Computed values

Compound & Symmetry & Method & Remark & Result \\
\hline
Li2CdSn & F-43m & DFT (r2SCAN) & - & L* 78; a* coordinate in CIELAB color space 0.00; b* value -6; C* value in CIELAB color space 6 \\
OsSrO$_4$ & Pbcm, No. 57 & DFT (r2SCAN) & - & magnetic moment per atom 0.00 μ_B/atom \\
HfY$_3$Sb$_5$ & P6$_3$/mcm, No. 193 & r²SCAN+rVV10 & - & Y 4d PDOS per atom integrated over occupied states 2.1; Hf 5d PDOS per atom integrated over occupied states 3.2; mean energy of the filled hafnium 5d states measured from the Fermi level -2.58 eV; Sb 5s PDOS per atom integrated over occupied states 1.6; mean energy of the filled antimony 5s states measured from the Fermi level -9.52 eV; Sb 5p PDOS per atom integrated over occupied states 3.6 \\
Ga$_2$Ni$_2$Mg & P4/mbm, No. 127 & DFT (r2SCAN) & - & real part of the dielectric constant at a wavelength of 633 nm -2.0; imaginary part of the dielectric constant at a wavelength of 633 nm 18 \\
Tl2PbTe2 & R-3m & r²SCAN+rVV10 & - & electron DOS effective mass 1.1 m_0; effective DOS N$_c$ (T = 300 K) 2.8e+19 per cm³; energy separation between the two lowest conduction bands 0.39 eV; hole mass 0.14 m_0; m$_{dh}$* 0.17 m_0; effective density of states for holes at T = 300 K 1.8e+18 per cm³ \\
Hf2Fe2Si2C & C2/m & hybrid DFT (HSE06) & - & max. abs. magnetic moment per Fe atom (within atomic spheres) 1.61 μB \\
BaAu2SiTe4 & I222 & r²SCAN+rVV10 & - & average Bader volume per Ba atom 29.9 Å^3; average Bader volume per Au atom 28.5 Å^3; average Bader volume per Si atom 16.0 Å^3; average Bader volume per Te atom 38.9 Å^3 \\
Ga$_2$Pd$_5$Ba & Immm, No. 71 & DFT (r2SCAN) & - & intraband plasma frequency 3.93 eV; Fermi-surface rms average of v$_F$ 6.34 ×10⁵ m/s; resistivity–mean free path product (ρλ) 21.7 ×10⁻¹⁶ Ω m²; minimum plasma frequency 3.22 eV; largest intraband plasma frequency 4.83 eV; resistivity × MFP along the best axis 15.6 ×10⁻¹⁶ Ω m² \\
Ta3Au2 & I4/mmm & DFT (r2SCAN) & metallic, and in good metals electrons carry most of the heat & B/G 2.84; longitudinal acoustic velocity 4.18 km/s; shear-wave speed c$_s$ 2.05 km/s; v$_m$ 2.30 km/s; Debye characteristic temperature 264 K; κ$_L$,min 0.68 W/(m·K) \\
Ag$_5$Sb & C2/m, No. 12 & DFT (r2SCAN) & - & elastic modulus c$_{44}$ 24.9 GPa; elastic modulus c$_{55}$ 15.6 GPa; elastic modulus c$_{66}$ 23.0 GPa; elastic modulus c$_{15}$ 12.6 GPa; elastic modulus c$_{25}$ -10.3 GPa; elastic modulus c$_{35}$ 0.6 GPa \\
Bi$_4$Pd$_{15}$La & P4/mmm, No. 123 & DFT (r2SCAN) & - & volume per atom 17.5 Å^3/atom \\
SmPdAl & Pnma & DFT (r2SCAN) & - & Sm 5d PDOS at E$_F$ (states/eV/Sm atom) 0.64; Pd 4d PDOS at E$_F$ (states/eV/Pd atom) 0.12; Al 3p PDOS at E$_F$ (states/eV/Al atom) 0.43 \\
C$_{12}$H$_{12}$N$_2$O$_2$S$_2$Zn & Fdd2, No. 43 & r²SCAN+rVV10 & - & effective mass of electrons 7.40 m_0 \\
Eu5(BO3)3Cl & C2221 & r²SCAN shifted to the HSE06 gap & - & n(0) 1.93; high-frequency dielectric constant 3.74; refractive index at 589 nm 2.05; optical anisotropy Δn in the long-wavelength limit 0.030; optical birefringence at 589 nm 0.060; absorption threshold for vertical transitions at α = 1 μm⁻¹ 2.46 eV \\
C$_8$H$_{11}$ClCoN$_3$O$_5$P & C2/m, No. 12 & r²SCAN+rVV10 & - & E above hull 214 meV per atom; cohesive energy (E$_{coh}$) 4.75 eV atom⁻¹; density ρ 1.88 g/cm3 \\
Sc3Rh2Ga & P4/mmm & DFT (r2SCAN) & - & ΔE$_f$ -0.93 eV atom⁻¹ \\
RuNa$_3$Cl$_7$ & Cm, No. 8 & r²SCAN+rVV10 shifted to the HSE06 gap & - & n(0) 1.83; high-frequency dielectric constant 3.35; refractive index at 589 nm 1.77; optical anisotropy Δn in the long-wavelength limit 0.084; optical birefringence at 589 nm 0.274; absorption threshold for vertical transitions at α = 1 μm⁻¹ 1.90 eV \\
Ga$_3$RuSc$_2$ & R-3m, No. 166 & DFT (r2SCAN) & - & calculated energy gap 0.00 eV \\
LiClO$_4$ & Pnma, No. 62 & r²SCAN shifted to the HSE06 gap & - & n$_a$(589 nm) 1.59; refractive index for 589 nm light polarised parallel to the b-axis 1.60; c-axis refractive index at 589 nm 1.60 \\
Cs5S2F & C2/c & r²SCAN+rVV10 shifted to the HSE06 gap & - & absorption threshold for vertical transitions at α = 1 μm⁻¹ 3.58 eV; calculated absorption onset energy minus bandgap 0.31 eV; absorption threshold for vertical transitions at α = 10 μm⁻¹ 4.09 eV; 589 nm absorption coefficient due to k-conserving transitions 0.00 per μm; theoretical maximum power conversion efficiency of a 0.5 μm thick solar cell from direct absorption 1.0 % \\
Al$_5$TaTi$_6$ & Cmmm, No. 65 & DFT (r2SCAN) & - & L* 81; a* coordinate in CIELAB color space 0.00; b* value 5; C* value in CIELAB color space 5 \\
La4Zn2InAl & R-3m & DFT (r2SCAN) & - & In 5s PDOS per atom integrated over occupied states 1.2; mean energy of the filled indium 5s states measured from the Fermi level -5.26 eV; In 5p PDOS per atom integrated over occupied states 2.3; mean energy of the filled indium 5p states measured from the Fermi level -1.22 eV; Al 3p PDOS per atom integrated over occupied states 2.2; mean energy of the filled aluminum 3p states measured from the Fermi level -1.21 eV \\
SnAg$_3$Ca$_4$ & R-3m, No. 166 & DFT (r2SCAN) & metallic, and in good metals electrons carry most of the heat & B/G 1.78; longitudinal acoustic velocity 3.84 km/s; shear-wave speed c$_s$ 2.18 km/s; v$_m$ 2.42 km/s; Debye characteristic temperature 244 K; κ$_L$,min 0.52 W/(m·K) \\
La2Fe2B2C & C2/m & DFT (r2SCAN) & - & elastic modulus c$_{44}$ 18.7 GPa; elastic modulus c$_{55}$ 45.7 GPa; elastic modulus c$_{66}$ 59.2 GPa; elastic modulus c$_{15}$ -9.2 GPa; elastic modulus c$_{25}$ 5.7 GPa; elastic modulus c$_{35}$ -13.2 GPa \\
C$_2$H$_6$NI$_2$ & P-1, No. 2 & r²SCAN+rVV10 & - & E(VB) − E(VB−1) 0.30 eV \\
RhFeSbO$_6$ & P-31c, No. 163 & r²SCAN+U & - & volume magnetization μ$_{0M}$ 0.12 T; spin polarization at the Fermi level -99 % \\
AuAs & P4$_2$/mmc, No. 131 & DFT (r2SCAN) & - & volume per atom 24.2 Å^3/atom \\
BaIr2In3 & Cmcm & DFT (r2SCAN) & - & shortest Ir–In bond length 2.67 Å; shortest Ba–In bond length 3.44 Å \\
C$_2$H$_7$GdO$_8$S & P-1, No. 2 & r²SCAN+rVV10 & - & rate of change of the band gap with pressure 78.3 meV/GPa; calculated hydrostatic deformation potential of the gap (dE_g/dlnV) -4.05 eV; calculated direct-gap volume deformation potential a$_V$ -4.61 eV; d ln M/d ln V 0.00; bulk modulus 51.8 GPa \\
ZnRb$_3$Cs$_3$F$_8$ & R-3m, No. 166 & DFT (r2SCAN) & - & avg. Bader charge (Cs) 0.90 e; avg. Bader charge (Rb) 0.89 e; avg. Bader charge (Zn) 1.49 e; avg. Bader charge (F) -0.86 e \\
Zr3Pd3Zn2Al & Amm2 & DFT (r2SCAN) & - & ΔE$_f$ -0.67 eV atom⁻¹ \\
GaRh$_4$Y$_5$ & P4/mmm, No. 123 & DFT (r2SCAN) & - & elastic modulus c$_{11}$ 150 GPa; elastic modulus c$_{12}$ 88.8 GPa; elastic modulus c$_{13}$ 80.7 GPa; elastic modulus c$_{33}$ 133 GPa; elastic modulus c$_{44}$ 37.7 GPa; elastic modulus c$_{66}$ 41.9 GPa \\